- rhombohedral Ca₃SiO₅, under uniaxial strain of +1% in the [0001] direction, other dimensions fixed: LDA theoretical energy gap 3.21 eV
- vanadium molybdenum arsenide VMoAs₂ in P3̄m1, trigonal: optB88-vdW E_form -0.31 eV atom⁻¹
- Nb2V2CN3 in Pm: PBEsol+DMFT largest persistent d-electron local moment in the paramagnet 0.427 μB, largest instantaneous d-shell magnetic moment 1.805 μB, quasi-particle mass in units of the bare band mass 1.391
- Ca₈N₄Se in F4̄3m, cubic: PBEsol mean atomic volume 22.4 Å³ per atom
- intermetallic CaCu in Pm3̄m, cubic: AM05 (remark: without LO-TO splitting) ω_max(Γ) 166 cm-1
- barium calcium sulfide BaCa₂S₃ in Immm, orthorhombic: HSE06 (remark: doubtful) electron band mass 0.42 m0
- intermetallic LaRu₂Zn₃ in P6/mmm, hexagonal: PBEsol theoretical energy gap 0.00 eV
- In₃Ga₂AsBi₄ in Imm2, orthorhombic: r2SCAN (remark: without LO-TO splitting) ω_max(Γ) 193 cm-1